First-principles data

Task: estimate the r²SCAN result for YCuSn (P4/nmm).
Answer: ΔH<sub>f</sub> -0.65 eV/atom

Q: What does r²SCAN give for AsGa<sub>4</sub>NP<sub>2</sub> (Pmm2, No. 25)?
A: The ΔH<sub>f</sub> is -0.35 eV/atom.

Q: What does GGA-PBEsol give for Ba2SrSeO6 (Fm-3m)?
A: The ΔH<sub>f</sub> is -2.25 eV/atom.

Task: estimate the r²SCAN result for the Cr-Ni compound CrNi<sub>2</sub> (P6<sub>3</sub>/mmc, No. 194) (remark: doubtful).
Answer: ΔH<sub>f</sub> 0.20 eV/atom

Task: estimate the HSE result for AlBNSb (Pmm2).
Answer: ΔH<sub>f</sub> 0.03 eV/atom

Task: estimate the r²SCAN result for the Sr-Mg-Ag compound SrMg<sub>2</sub>Ag<sub>4</sub> (I4/mmm, No. 139).
Answer: ΔH<sub>f</sub> -0.23 eV/atom

Task: estimate the r2SCAN+rVV10 result for GaInS<sub>2</sub>Se (Cmc2<sub>1</sub>, No. 36).
Answer: ΔH<sub>f</sub> -0.82 eV/atom

Task: estimate the r²SCAN result for MgAg2SiTe4 (I-4).
Answer: ΔH<sub>f</sub> -0.34 eV/atom

Q: What does rVV10 give for SeTe<sub>5</sub>Ti<sub>3</sub> (R3, No. 146)?
A: The ΔH<sub>f</sub> is -0.72 eV/atom.

Q: What does r²SCAN give for barium arsenide (BaAs) (P-62m, No. 189)?
A: The ΔH<sub>f</sub> is -1.31 eV/atom.

Task: estimate the r²SCAN result for the Ca-La-Pt compound CaLaPt<sub>4</sub> (F-43m, No. 216).
Answer: ΔH<sub>f</sub> -1.11 eV/atom

Task: estimate the GGA-PBEsol result for Ti10CdIn (C2/m).
Answer: ΔH<sub>f</sub> -0.05 eV/atom

Q: What does PET-OMat-S (machine-learned potential) give for calcium tungsten sulfide (CaWS<sub>4</sub>) (I4<sub>1</sub>/a, No. 88)?
A: The ΔH<sub>f</sub> is -0.91 eV/atom.

Q: What does HSE give for ordered AlAs<sub>0.5</sub>Sb<sub>0.5</sub> (I-42d, No. 122)?
A: The ΔH<sub>f</sub> is -0.44 eV/atom.

Q: What does vdW-DF2 give for the Hf-Ir-Ga compound HfIrGa (F-43m, No. 216)?
A: The ΔH<sub>f</sub> is -0.66 eV/atom.

Task: estimate the LDA result for Pb<sub>4</sub>S<sub>3</sub>SnTe<sub>2</sub> (Imm2, No. 44).
Answer: ΔH<sub>f</sub> -0.45 eV/atom